Calculated properties

Q: What does LAK on r2SCAN geometries give for an O atom (bonded to 3 In and 1 Zn; 2.64 Å from the defect) at an O vacancy holding one H (charge +1; as H on metal; the missing O was bonded to 4 In; nearest metals In at 1.9 Å, In at 2.1 Å, In at 2.4 Å, In at 2.6 Å and In at 3.3 Å) in amorphous In-Zn mixed oxide with a molar In-to-Zn ratio of 2:1 (remark: such values missed their lab check; a learned potential made the glass)?
A: The ¹⁷O quadrupolar coupling constant C_Q is 4.67 MHz.

Q: What does r2SCAN+rVV10 give for the reaction In-O + H2 → In-H + H-O of one molecule with one In-O bond in InGaZnO4 (amorphous) (at one 2.09 Å bond picked for a low transition state, with the attacked In bonded to 5 O, and the leaving O to 1 Zn and 2 In at angles of 93° and 132° to the bond, before the molecule comes) (remark: a learned potential made the glass)?
A: The Bader charge on In at the site of attack is 1.92 e and the QTAIM charge of the leaving O atom is -1.24 e.

Q: What does binary-encounter-Bethe (BEB) theory on G0W0 levels//ωB97X-D3(BJ) give for gaseous InClI (name: chloroiodoindium) (remark: not checked against measurements)?
A: The electron energy at the ionization cross section maximum is 61 eV.

Q: What does DFT-HSE06 give for the (Ti_{Hf}–Al_{Zr}) defect complex in hafnium zirconate in Pc, monoclinic (polar orthorhombic phase, Hf and Zr in alternate (001) planes, charge 0, spin 1/2, about C1 symmetry, nucleus: O with 1 Al at 1.97 Å, 1 Hf at 2.31 Å and 1 Zr at 2.46 Å, with the most spin) (remark: a lower, rearranged state exists)?
A: The l = 1 component of the spin population in the atom's PAW sphere is 0.681 electrons.

Q: What does B3LYP-D4/C-PCM give for intermediate 1 for Si-N scission in Si(NHSiH3)3-NH2 (Si3N4 cluster model) by aqueous NH2O⁻ (3 further explicit waters, etchant at 1 mol/L, associative path; at this point: adduct)?
A: The angle between the newly bound group and the leaving group at the reaction center is 86 deg.

Task: estimate the r2SCAN+rVV10//rev-vdW-DF2 result for SiH2(CH3)2(ads) → SiH(CH3)2(ads) + H(ads) on the W(110) surface (remark: the same calculation in rev-vdW-DF2 missed its lab check; it probably has a faster way to split).
Answer: activation energy from the adsorbed reactant 0.04 eV and transition-state energy referenced to the vapor-phase reactant -2.69 eV

Q: What does r2SCAN on HSE06 geometries give for the (Nb_{Zr}–Mg_{Zr}) defect complex in m-zirconium oxide (charge -2, spin 1/2, about C1 symmetry, nucleus: O with 1 Nb at 2.01 Å and 2 Zr at 2.09 to 2.14 Å, 2.01 Å from the atom with the most spin)?
A: The Voronoi atomic spin population ρ is 0.026 electrons.

Q: What does PBEsol on r2SCAN+rVV10 geometries give for a free-standing (100) film of 6 cation layers cut from polar orthorhombic (Pca21) HfO2 (polar axis c, 1×2 cell, bare, doped with 1 Ce for Hf per 51 Å² cell, dopants in the middle layers) (remark: not checked against measurements)?
A: The Ce solution energy with fluorite CeO2 as the Ce source and monoclinic HfO2 as the sink is 0.626 eV per Ce and the absolute change in vacuum-level offset upon doping is 0.09 eV.

Task: estimate the r2SCAN ΔSCF on r2SCAN+rVV10 geometries result for a Hf atom (in C4H13HfN2O; bonded to 2 N and O, and to 3 O of the surface) of the adsorbed product of the step O-Hf(NMe2)3* + H2O → O-Hf(NMe2)2(OH)* + HNMe2 (earlier: Hf(NMe2)4 binds at O-H and loses NMe2 as HNMe2) on hydroxylated monoclinic HfO2(001), with 7.6 bridging OH per nm² (coverage 0.95 per nm²) (remark: its lab check passed, but had no case like this; its calibration, in a metal, may not carry over; the product may have lower forms; less sure for a transition metal in a compound).
Answer: Hf 4f7/2 core ionization energy (relative to the vacuum level of the surface with no adsorbate, calibrated using one experimental peak) 20.78 eV

Task: estimate the RPBE//r2SCAN+rVV10 result for the etch step CH3Cl(g) → CH3 (on 1 O) + Cl (on 1 Ti), with the surface's Ti-O parted (CH3Cl breaking its C-Cl bond) on clean (001) surface of anatase TiO2 (1.28 nm² slab cell) (remark: not checked against measurements; the surface is metastable, as it has a lower form).
Answer: reactant adsorption energy before reaction (negative means binding) 0.02 eV and ΔE from the separated reactants to the product -0.73 eV

Task: estimate the HSE06 on r2SCAN geometries result for an In atom (bonded to 5 O; to 6 O without the defect; 2.28 Å from the defect) at an O vacancy (charge +2; the missing O was bonded to 2 In and 1 Zn; nearest metals Zn at 2.2 Å, In at 2.3 Å, In at 2.4 Å, Zn at 2.7 Å and In at 3.0 Å) in a-In–Ga–Zn–O with cation ratio In:Ga:Zn = 3:1:2 (remark: such values missed their lab check, which had only other elements; a learned potential made the glass; includes a lasting rearrangement of the glass; the sign means little, as η is near 1).
Answer: C_Q (e²qQ/h) of ¹¹⁵In -155 MHz

Q: What does rev-vdW-DF2 give for an ordered monolayer of the alcohol C10H5F17O (R-OH → RO* + H*, R = 1H,1H,2H,2H-perfluorodecyl, H* on a surface anion) on bare tetragonal SrTiO3(001), SrO-ended (packing density 1.65 molecules/nm², 1 per supercell) (remark: this kind of calculation missed its lab check; such tilts were far too large)?
A: The tail-group tilt (from surface normal) is 72 deg.

Q: What does LAK on r2SCAN geometries give for a metal with a share of the trapped electrons at interstitial H (charge -1; with two electrons trapped on metals) in amorphous In-Zn oxide (In:Zn = 1:5) (remark: such values missed their lab check, which had only other elements; a learned potential made the glass; most sites may ionize in a larger cell; most sites include a lasting rearrangement of the glass; most sites are probably less stable than at charge +1)?
A: The mean magnitude of the ¹¹⁵In quadrupolar coupling constant C_Q over 14 sites where that atom is In is 274 MHz, the smallest absolute ¹¹⁵In quadrupole coupling constant C_Q among 14 sites where the atom is In is 122 MHz, the ¹¹⁵In quadrupole coupling e²qQ/h (C_Q), largest magnitude among 14 sites occupied by In is 416 MHz, the ¹¹⁵In NQCC (C_Q) magnitude scatter (1σ, N = 14 In sites) is 97 MHz, the absolute value of C_Q(¹¹⁵In), averaged over the 7 sites with 3-fold oxygen coordination is 333 MHz and the absolute value of C_Q(¹¹⁵In), averaged over the 6 sites with 4-fold oxygen coordination is 210 MHz.

Task: estimate the RPBE//rev-vdW-DF2 result for Ta(NH2)I4(ads) → TaI4(ads) + NH2(ads) on ε-TaN(10-11) (N termination) (remark: this method puts whole depositions too far uphill).
Answer: energy change of the surface reaction, each species adsorbed on its own -0.57 eV

Task: estimate the ωB97X-D3(BJ) result for the Sn(CH3)2(NH2)2 + NH3 → Sn(CH3)(NH2)3 + CH4 protolysis transition state in the gas phase (reaction path with spin multiplicity 1).
Answer: Sn···C separation in the bond undergoing cleavage 2.60 angstrom, MBO of the breaking Sn–C bond 0.49, H···N separation in the bond undergoing cleavage 1.21 angstrom, MBO of the breaking H–N bond 0.52, incipient Sn–N bond distance 2.15 angstrom and Mayer bond order of the forming Sn-N bond 0.60

Q: What does HSE06-D3(BJ)//r2SCAN+rVV10 give for the ligand transfer F* + BBr3 → Br* + BFBr2, which hands Br to a top Zn atom (originally bonded to 5 F) on ZnF2(110) (1.65 nm² slab cell) (remark: not checked against measurements)?
A: The energy of the lowest-energy bound state located relative to the separated reactants is -2.08 eV.

Task: estimate the DFT-HSE06 result for Ga on Hf's site near the interface of amorphous HfO2 on amorphous InGaZnO4 (5.9 Å into the amorphous HfO2 from interface 2, at a site bonded to 7 O) (remark: one site in one model; a metastable level; this method missed its lab check; includes rebonding).
Answer: vertical transition level relative to the a-InGaZnO4 valence band maximum, q = 0 → -1 2.99 eV, structural relaxation energy after vertical charging, q = 0 to q = -1 1.91 eV and offset ΔQ of the potential energy minima in the configuration coordinate diagram, 0/-1 10.9 amu^½ Å

Task: estimate the DFT-r2SCAN result for the (V_{Al}–O_{As}) defect complex in aluminium arsenide (charge -2, C3v symmetry, atom: the defect's O, with 3 Al as neighbours).
Answer: on-site IFC along the stiffest principal axis (rest of the lattice fixed) 10.4 eV/Å², on-site force constant along the intermediate principal axis (all other atoms fixed) 10.4 eV/Å² and self-force constant along the softest principal axis with the rest of the lattice frozen 5.91 eV/Å²

Task: estimate the DFT-r2SCAN result for Si:Ti (Fd-3m, [Ti] = 7.7×10²⁰ cm⁻³, 1.56% of Si sites) (neutral dopants arranged periodically, fixed undoped r2SCAN cell, without spin-orbit interaction) (remark: not checked against measurements).
Answer: number of free carriers each dopant contributes to the host bands 0.00

Q: What does DD-r2SCAN give for the (V_{Si}–Sb_{Si}) defect complex in elemental silicon (most favourable atomic arrangement for each defect charge) (remark: the spin is unsure)?
A: The relaxation volume at charge -1, Fermi level at the top of the valence band is -11.2 Å3, the relaxation volume in charge state -1 with the Fermi level at the conduction band minimum is -8.5 Å3, the change in formation energy per unit tensile biaxial strain in the (001) plane for charge state -1 with the Fermi level at the valence band maximum is 88 meV/%, the dE_f/dε for uniaxial stress ∥ [110] (ε > 0 in tension, q = -1, EF = E_VBM, min. over orientations) is -41 meV/% and the maximum strain derivative of the defect formation energy over orientations, uniaxial tension along [110], charge state -1, Fermi level at the VBM is 123 meV/%.

Task: estimate the PBEsol ΔSCF on r2SCAN+rVV10 geometries result for a surface Ta atom (bonded to 10 Ta, and to Cl and Si of the adsorbate; 0.1 Å above the adsorbate-free surface's top heavy atom; one of 2 alike) beside reacted SiH2Cl2 (split into SiH (on Ta), H (on Ta) and 2 × Cl (on Ta)) on Ta(110) (clean surface) (coverage = 0.81/nm2) (remark: its lab check passed, but had no case like this; other products may be lower).
Answer: Ta 4f7/2 BE (vs. EF, one-point calibration to experiment) 22.16 eV and Ta 4f7/2 relative binding energy (substrate line set to zero) 0.59 eV

Task: estimate the ωB97M-V/SMD//B3LYP-D4 result for pure-water hydrolysis of Si-O in Si(CH2CH2CF3)(OH)2-OSiH3, a cluster model of a low-κ film or a silane monolayer (associative mechanism, in pure water, 3 extra water molecules treated explicitly) (remark: this method missed its lab check).
Answer: gas-phase electronic contribution to ΔG‡ at 25 °C 21.4 kJ/mol, continuum solvation contribution to ΔG‡ at 25 °C 12.1 kJ/mol, ZPE correction to the activation free energy at 25 °C 14.9 kJ/mol, thermal enthalpy contribution to the Gibbs free energy of activation at 25 °C -6.4 kJ/mol and ΔG‡ − ΔH‡ at 25 °C (entropic term, −TΔS‡) 62.0 kJ/mol

Task: estimate the LAK on r2SCAN geometries result for an In atom (bonded to 6 O; 2.61 Å from the defect) at interstitial H (charge -1; as a hydroxyl; nearest metals In at 2.5 Å, In at 2.5 Å, Zn at 2.5 Å, In at 2.6 Å and In at 2.7 Å) in a-In–Ga–Zn–O with cation ratio In:Ga:Zn = 5:1:3 (remark: such values missed their lab check, which had only other elements; a learned potential made the glass; it may ionize in a larger cell; metals trap two of the electrons, and in HSE06 such forms are almost never as stable as charge +1; includes a lasting rearrangement of the glass).
Answer: C_Q (e²qQ/h) of ¹¹⁵In 105 MHz

Q: What does PBEsol on rescaled r2SCAN geometries give for Br bound to the Mo vacancy in molybdenum mononitride in Pnma, orthorhombic (remark: not checked against measurements; the small cell strains the interstitial, raising its energy; the small cell strains the trapped impurity, raising its energy)?
A: The log10 of the vacancy concentration per host atom required to trap 50% of the Br at 100 °C is -35.6, the log10 of the vacancy concentration per host atom required to trap 50% of the Br at 400 °C is -19.9 and the log10 of the vacancy concentration per host atom required to trap 50% of the Br at 800 °C is -12.6.